Simulation summary

With r2SCAN, we obtain for Be-doped (10^19.5 cm⁻³) GaAs alloyed with 32% AlAs and grown at 900 °C with an anion share of 0.65 a log10 of the holes per cm³ of 19.50, a log10 of the compensating charge per cm³ of 14.81, a log10 of the solubility per cm³ of 20.57 and a supersaturation of -0.542 eV.